1. cubic CoSi2 (space group Fm-3m, cubic), diffusion of interstitial tungsten: RPBE on r2SCAN geometries (remark: not checked against measurements) 3D migration barrier 2.92 eV, solution energy at the highest saddle point, relative to bulk W 3.66 eV
2. dissociation of adsorbed CH3C(C)CH2 into CH3C(C)CH* and H* on Al-terminated Al3Ti(110): r2SCAN+rVV10//rev-vdW-DF2 (remark: the same calculation in rev-vdW-DF2 missed its lab check) activation energy from the adsorbed reactant 1.31 eV
3. gaseous GeMeBr3, name: tribromo(methyl)germane: binary-encounter-Bethe (BEB) theory on Hartree-Fock orbitals with an ωB97M-V threshold (remark: not checked against measurements) peak electron-impact total ionization cross section (TICS) 17.1 Å², energy of the electron-impact ionisation cross-section maximum 64 eV
4. diamond-cubic Ge (space group Fd-3m), vacancy of Ge next to a vacancy of Ge, at the measured lattice, charge -1, spin 1/2, about Cs symmetry, nucleus: Ge with 4 Ge at 2.45 to 2.50 Å, 2.5 Å from the atom with the most spin, mean of 2 alike, the higher in isotropic coupling's size of 2 such: DD-PBE0 on HSE06 geometries (remark: this charge is never the stable one; may be spin-contaminated) N↑ − N↓ in the atom's Voronoi cell 0.047 electrons
5. t-ZrO2 (100) slab in vacuum (P42/nmc, 7 cation layers), 3.6 x 3.6 x 5.2 Å reference cell for hkl, uncovered surfaces: HSE06 on r2SCAN+rVV10 geometries (remark: not checked against measurements; the k-mesh can miss a band edge) two-surface average ionization energy (IE) 6.36 eV, electron affinity referenced to the mean vacuum level of the two surfaces 1.48 eV, calculated Eg (counting any surface states) 4.87 eV
6. Ru(0001), with a quarter layer of O in hcp hollows (2×2), surface O atom (bonded to 3 Ru, and to Ti of the adsorbate; 0.4 Å above the adsorbate-free surface's top heavy atom; one of 2 alike) beside the adsorbed product of the step TiCl4 → TiCl3* + Cl*, coverage 0.99 per nm²: r2SCAN ΔSCF on r2SCAN+rVV10 geometries (remark: its lab check passed, but had no case like this; the product may have lower forms) O 1s core-electron binding energy (CEBE) from EF on a scale anchored to one measured line 530.20 eV
7. wurtzite AlN with B on 16.7% of the cation sites, (0001) film at -2% biaxial strain, one quasi-random Al40B8N48 cell, lowest unconstrained path found for polarization reversal in 48 formula units: r2SCAN+rVV10 VTS per cation 18.93 Å3, ratio of lattice constants c/a at the transition state 1.689, calculated Eg (at the transition state) 4.87 eV
8. amorphous SiCN:H with a hydrogen content of 21 at.% (simulation cell Si46N32C26H28), reaction Si-H + HF → Si-F + H2 of one molecule with one Si-H bond, for a single site chosen for its low-energy transition state, bond length 1.49 Å, the Si under attack bound to 1 H, 1 N and 2 C and the departing H to 1 Si: rev-vdW-DF2 on r2SCAN+rVV10 geometries (remark: not checked against measurements; the glass is a bond-switching model; other bonds change too; this glass's gap and easiest reactions may be those of defects) relative energy ΔE of the reactant complex (free gas + empty glass = 0) -0.29 eV